Simulation summary

rigid-ion Morse (force field) run on trigonal MgZnO2 [P3m1, no. 156], -0.5% uniaxial strain along [1-100] finished: energy relative to the unstrained cell = 0.084 meV/atom, uniaxial stress, positive in tension = -0.449 GPa
PET-MAD-S 1.6+D3(BJ) (machine-learned potential) run on trigonal WSSe [P-3m1, no. 164], -1% biaxial strain in the (0001) plane finished: volume = 19 Å³ per atom
MACE-MPA-0 (machine-learned potential) run on tetragonal YBiV2O8 [I-4, no. 82] finished: lowest optical phonon at the zone centre (negative if imaginary) = 76.47 cm⁻¹
PET-OMat-S (machine-learned potential) run on orthorhombic CoCu3 [Cmmm, no. 65] finished: shear modulus (Hill average) = 59.49 GPa, Young's modulus (Hill average) = 158.1 GPa, Poisson's ratio (Hill average) = 0.329, longitudinal speed of sound in a polycrystal = 5.097 km/s, transverse speed of sound in a polycrystal = 2.575 km/s, elastic Debye temperature = 380.2 K
PBE+D3(BJ) run on WMoS3Se [Cm], +2.25% shear strain between [001] and [010] finished: energy relative to the unstrained cell = 2.522 meV/atom, shear stress = 2.001 GPa
GGA-PBEsol run on orthorhombic SnSiO4 [C222_1, no. 20] (remark: doubtful) finished: volume = 16 Å³ per atom
r²SCAN run on AlYIn2O6 [P3m1], at 9 GPa finished: calculated smallest direct gap = 2.666 eV
revTPSS run on monoclinic CoNi3SiGe3 [Pm, no. 6] (remark: doubtful: it includes the strain energy of another functional's geometry) finished: formation energy = -0.4 eV per atom
PBE+D3(BJ) run on SnGeS2Se2 [Pm] finished: volume = 22 Å³ per atom
GGA-PBEsol run on tetragonal SrSc2PbO6 [P4/mmm, no. 123], at 2 GPa finished: density of states within about 0.2 eV of the Fermi level = 0.970 states/eV per atom
PBEsol+U run on zincblende CuCl [F-43m, no. 216] finished: calculated band gap = 1.6 eV [experiment: band gap 3.4 eV (zincblende)]
r²SCAN run on tetragonal AlPO4 [I-4, no. 82] finished: formation energy = -2.9 eV per atom [experiment: AlPO4 (phase not stated): formation enthalpy -1733.8 kJ/mol, or -2.9949 eV/atom (single crystal, 298 K)]